* Mg4Pt2PdAu (R-3m), (10-10) surface, 5.2 Å film: BEEF-vdW (remark: doubtful: it includes the strain energy of another functional's geometry) surface energy per unit area 1.22 J m⁻²
* CaFe2SiP (I4mm), (100) surface, 7.7 Å film: DFT-HSE06 (remark: doubtful: it includes the strain energy of another functional's geometry) surface energy per unit area 0.31 J m⁻²
* orthorhombic Ba3Al2Sn2 (Immm, no. 71), (100) surface, 9.1 Å slab: DFT-r2SCAN surface energy per unit area 0.75 J m⁻²
* BaPdNiZn (R3m), (11-20) surface, 8.6 Å film: DFT-r2SCAN surface energy per unit area 0.91 J m⁻²
* monoclinic Sc4Te4Se (C2/m, no. 12), (110) surface, 15.1 Å slab: DFT-HSE06 (remark: doubtful: it includes the strain energy of another functional's geometry) surface energy per unit area 0.93 J m⁻²
* tetragonal Zr4WZn3 (P4/mmm, no. 123), (110) surface, 7.1 Å slab: DFT-HSE06 (remark: doubtful: it includes the strain energy of another functional's geometry) surface energy per unit area 1.97 J m⁻²
* tetragonal Au2Cu3 (I4/mmm, no. 139), (101) surface, 9.0 Å slab: DFT-PBEsol surface energy per unit area 1.62 J m⁻²; vs experiment: Cu0.6Au0.4 (alloy): mean surface energy 0.93 J/m² (1123 K)
* orthorhombic CrGe2 (Pnma, no. 62), (001) surface, 12.3 Å slab: DFT-r2SCAN (remark: doubtful: this method may have relaxed the cell to another structure than the given one) surface energy per unit area 1.28 J m⁻²
* orthorhombic Ti2PtAl3 (Cmmm, no. 65), (010) surface, 12.0 Å slab: DFT-r2SCAN surface energy per unit area 1.97 J m⁻²
* orthorhombic ordered Sc0.6Ga0.4N (Immm, no. 71), (010) surface, 6.7 Å slab: MACE-MPA-0 (machine-learned potential) surface energy per unit area 1.04 J m⁻²
* hexagonal ScCuGe (P-62m, no. 189), (10-10) surface, 5.6 Å slab: DFT-PBEsol surface energy per unit area 1.91 J m⁻²
* SrCa5Zn6 (Cmmm), (100) surface, 7.8 Å film: HSE12 (remark: doubtful: it includes the strain energy of another functional's geometry) surface energy per unit area 0.69 J m⁻²
* cubic TiVWMn (F-43m, no. 216), (110) surface, 8.5 Å slab: DFT-r2SCAN surface energy per unit area 2.81 J m⁻²
* monoclinic K2CdSbH (P21/m, no. 11), (100) surface, 21.2 Å slab: DFT-PBEsol surface energy per unit area 0.16 J m⁻²
* cubic Pd2Si (Fm-3m, no. 225), (110) surface, 12.0 Å slab: PET-OMat-S (machine-learned potential) surface energy per unit area 1.12 J m⁻²
* cubic VRu3 (Pm-3m, no. 221), (111) surface, 6.5 Å slab: DFT-HSE06 (remark: doubtful: it includes the strain energy of another functional's geometry) surface energy per unit area 2.56 J m⁻²
* BaNd2CoO5 (Immm), (100) surface, 3.7 Å film: PBEsol+U (remark: doubtful: it includes the strain energy of another functional's geometry) surface energy per unit area 0.95 J m⁻²
* tetragonal NiTaO4 (I41md, no. 109), (100) surface, 9.8 Å slab: SOGGA (remark: doubtful: it includes the strain energy of another functional's geometry) surface energy per unit area 0.91 J m⁻²
* monoclinic ScBi3Se6 (P21/m, no. 11), (010) surface, 4.0 Å slab: DFT (LDA) (remark: doubtful: it includes the strain energy of another functional's geometry) surface energy per unit area 0.38 J m⁻²
* orthorhombic Ni5As2 (Ibam, no. 72), (110) surface, 10.3 Å slab: DFT-r2SCAN surface energy per unit area 1.23 J m⁻²
* hexagonal FrSnAs (P63mc, no. 186), (10-10) surface, 3.7 Å slab: DFT-PBEsol surface energy per unit area 0.38 J m⁻²
* AgCu2 (I4/mmm), (110) surface, 9.6 Å film: SevenNet-l3i5 (machine-learned potential) surface energy per unit area 1.14 J m⁻²
* monoclinic Ba2Cu4Zn5 (C2/m, no. 12), (001) surface, 18.7 Å slab: GAM (remark: doubtful: it includes the strain energy of another functional's geometry) surface energy per unit area 0.53 J m⁻²
* tetragonal Sr2Ca2SbBiO (I4mm, no. 107), (100) surface, 7.1 Å slab: vdW-DF3-opt2 (remark: doubtful: it includes the strain energy of another functional's geometry) surface energy per unit area 1.02 J m⁻²
* tetragonal La3GeN (P4/mbm, no. 127), (100) surface, 3.5 Å slab: DFT-HSE06 (remark: doubtful: it includes the strain energy of another functional's geometry) surface energy per unit area 0.87 J m⁻²
* Sc4RhNi2 (R-3m), (0001) surface, 21.6 Å film: vdW-DF-cx (remark: doubtful: it includes the strain energy of another functional's geometry) surface energy per unit area 1.19 J m⁻²
* Hf2ZrIn3 (Cmmm), (010) surface, 19.7 Å film: DFT-r2SCAN surface energy per unit area 1.42 J m⁻²
* tetragonal BeCd3Te4 (I-42m, no. 121), (100) surface, 9.4 Å slab: DFT-PBEsol surface energy per unit area 0.74 J m⁻²
* tetragonal Ti2CoPd (P4/mmm, no. 123), (110) surface, 4.0 Å slab: DFT-r2SCAN (remark: doubtful) surface energy per unit area 1.88 J m⁻²
* orthorhombic CaLa2Pt2PdSn3 (Amm2, no. 38), (010) surface, 13.1 Å slab: vdW-DF2 (remark: doubtful: it includes the strain energy of another functional's geometry) surface energy per unit area 0.77 J m⁻²
* La2IrRhB2N2 (P-4m2), (001) surface, 7.5 Å film: DFT-r2SCAN surface energy per unit area 1.04 J m⁻²
* orthorhombic Se (Cmcm, no. 63), (110) surface, 8.7 Å slab: DFT-r2SCAN (remark: doubtful: it includes the strain energy of another functional's geometry) surface energy per unit area 0.17 J m⁻²; vs experiment: Se (P3121): mean surface energy 0.291 J/m² (sessile drop)